Computed values

Compound, Space group, Theory, Remark, Result
Y₂Pt₄Al₃Ge, "P4̄m2, No. 115", r²SCAN, -, average Y Bader charge 1.82 e; average Pt Bader charge -2.36 e; average Al Bader charge 1.91 e; average Ge Bader charge 0.09 e
MgCuAuIn, "F4̄3m, No. 216", r²SCAN, -, volume-specific absorption cross-section σ_abs/V of a small sphere in H₂O (400–700 nm) 9.6 μm²/μm³; volume-specific absorption cross-section σ_abs/V of a small sphere in H₂O (700–1350 nm) 4.5 μm²/μm³
CuNi₂TeO₆, "P1, No. 1", r2SCAN+U, -, electron DOS effective mass 6.2 m_0; effective conduction band density of states (300 K) 3.9e+20 per cm³; energy offset of the next same-spin conduction band 1.83 eV; energy of the opposite-spin conduction band minimum above the CBM 0.89 eV; effective mass of a hole (m*h) 5.1 m_0; density of states effective mass of holes 7.2 m_0
Zr₄CoPdAs₂, "Pm, No. 6", r²SCAN, -, dNN(Co–As) 2.49 Å; dNN(Pd–As) 2.57 Å; dNN(Zr–Co) 2.65 Å; dNN(Zr–As) 2.74 Å
CrNi₄Zn₃, "P4/mmm, No. 123", r²SCAN, "metallic, and in good metals electrons carry most of the heat", bulk-to-shear modulus ratio 2.25; longitudinal acoustic velocity 5.51 km/s; transverse speed of sound 2.91 km/s; average sound speed v_avg 3.26 km/s; Debye temperature 428 K; minimum phonon thermal conductivity 1.2 W/(m K)
Co₂MnTe₃, "P2₁/m, No. 11", r2SCAN+rVV10, -, D(EF) 0.39 per eV per atom
RhAgIn₂, "P4/mmm, No. 123", r²SCAN, -, enthalpy of formation -0.22 eV per atom
Ca2La4Ti5O18, R-3m, r2SCAN shifted to the HSE06 gap, -, photon energy hν at the 1 per micron onset of direct absorption 4.10 eV; calculated absorption onset relative to the band gap 0.22 eV; photon energy hν at the 10 per micron onset of direct absorption 4.52 eV; absorption coefficient at 589 nm from direct transitions 0.00 per μm; ideal PCE at 0.5 μm absorber thickness (direct transitions only) 0.0 %